fcc copper (001), 14.3 Å thin film | revPBE (remark: doubtful: it includes the strain energy of another functional's geometry) | surface energy per unit area 1.2 J/m²; vs experiment: Cu (Fm-3m): mean surface energy 1.725 J/m² (crystal-vapor)
Ta$_{2}$WSi$_{6}$ (001) in C222, 6.5 Å thin film | DFT-PBE (remark: doubtful: it includes the strain energy of another functional's geometry) | surface energy per unit area 2.2 J/m²
cubic zinc telluride (110), 12.9 Å thin film | PET-OMat-S (machine-learned potential) | surface energy per unit area 0.2 J/m²; vs experiment: surface energy 0.56 J/m² ((110) face, fracture energy, fracture experiments)
SrAgCoAs$_{2}$ (100) in P4/nmm, 8.7 Å thin film | revPBE (remark: doubtful: it includes the strain energy of another functional's geometry) | surface energy per unit area 0.7 J/m²
WGeSi in I4mm, (110) surface, 9.2 Å film | DFT-PBEsol | surface energy per unit area 2.2 J/m²
VNbO4 in P21/c, (010) surface, 9.4 Å film | SevenNet-0 (machine-learned potential) | surface energy per unit area 0.8 J/m²
zinc-blende gallium(III) nitride (110) in F-43m, 7.9 Å thin film | DFT-PBEsol | surface energy per unit area 2.0 J/m²
YAl$_{2}$N$_{3}$ (10-10) in P-3m1, 5.4 Å thin film | DFT-r2SCAN (remark: doubtful: it includes the strain energy of another functional's geometry) | surface energy per unit area 2.8 J/m²
Cd$_{2}$ZnS$_{3}$ (100) in I-4m2, 8.1 Å thin film | DFT-PBE | surface energy per unit area 0.4 J/m²
rock-salt zirconium mononitride (110), 9.8 Å thin film | SevenNet-0 (machine-learned potential) | surface energy per unit area 2.1 J/m²
Ni2In3 in P-3m1, (0001) surface, 5.4 Å film | r2SCAN+SOC (remark: doubtful: it includes the strain energy of another functional's geometry) | surface energy per unit area 1.1 J/m²
CsI3 in Pnma, (001) surface, 5.0 Å film | PET-OMAD-S (machine-learned potential) | surface energy per unit area 0.1 J/m²
Ga$_{3}$P$_{2}$As (11-20) in P3m1, 3.9 Å thin film | PET-MAD-S 1.6 (machine-learned potential) | surface energy per unit area 0.6 J/m²
InGaPAs (010) in Cm, 10.3 Å thin film | PET-OMat-S+D3(BJ) (machine-learned potential) | surface energy per unit area 0.7 J/m²
C54 titanium disilicide (001), 8.5 Å thin film | DFT-PBE (remark: doubtful: it includes the strain energy of another functional's geometry) | surface energy per unit area 1.9 J/m²
PdAl$_{2}$ (311) in Fm-3m, 5.3 Å thin film | DFT (LDA) (remark: doubtful: it includes the strain energy of another functional's geometry) | surface energy per unit area 1.8 J/m²
CaMgTe$_{2}$ (11-20) in P3m1, 4.7 Å thin film | LAK (remark: doubtful: it includes the strain energy of another functional's geometry) | surface energy per unit area 0.2 J/m²
Pd2GeSi in Pmn21, (100) surface, 6.9 Å film | rev-vdW-DF2 (remark: doubtful: it includes the strain energy of another functional's geometry) | surface energy per unit area 1.4 J/m²
NbSeBr (001) in F-43m, 15.5 Å thin film | PET-OMat-S (machine-learned potential) | surface energy per unit area 0.1 J/m²
AgTiGe (10-10) in P-62m, 17.5 Å thin film | DFT-PBE | surface energy per unit area 1.3 J/m²
tungsten phosphide (WP) in P-6m2, (11-20) slab, 8.0 Å thin film | DFT-PBEsol | surface energy per unit area 2.7 J/m²
baddeleyite-type titania (001), 9.9 Å thin film | SevenNet-0 (machine-learned potential) (remark: doubtful: the cells may differ in a second way, such as a distortion that only some of them made, so their differences needn't come from the stated change) | surface energy per unit area 0.6 J/m²; vs experiment: TiO2 (rutile, P42/mnm): mean surface energy 2.2 J/m² (surface enthalpy)
GaNbO4 in Cmmm, (010) surface, 13.4 Å film | PET-OMat-S+D3(BJ) (machine-learned potential) | surface energy per unit area 0.5 J/m²
LaIrSi$_{3}$ (100) in I4mm, 6.4 Å thin film | DFT-PBE | surface energy per unit area 1.2 J/m²